{"formula": "thermal ALD of Ru on Ru(0001) from RuCl4, then HCHO", "case": "doses: 10 Pa for 2 s then 100 Pa for 10 s, with 5 s purges", "xc": "a mean-field microkinetic model on rev-vdW-DF2 (worse than guessing on published processes)", "remark": "this model missed its lab check; no growth of Ru; that may be false, as this functional puts deposition too far uphill", "net Ru growth per cycle (100 °C) [atoms/nm²]": 0.00}
{"formula": "thermal ALD of RuSi on Ru/Si-terminated CsCl-type RuSi(110) from Ru(EtCp)2, then SiH2I2", "case": "doses: 10 Pa for 2 s then 100 Pa for 10 s, with 5 s purges", "xc": "a mean-field microkinetic model on r2SCAN+rVV10//rev-vdW-DF2 (worse than guessing on published processes)", "remark": "this model missed its lab check; growth from the precursor alone may be false; the model has no sink for the precursor's carbon, so any that stays limits growth; some by-products' volatility is assumed; no growth of RuSi, with solid SiC favoured; that may be false, as this functional puts deposition too far uphill", "net Ru growth per cycle (400 °C) [atoms/nm²]": 0.00, "net Si growth per cycle (400 °C) [atoms/nm²]": 0.00}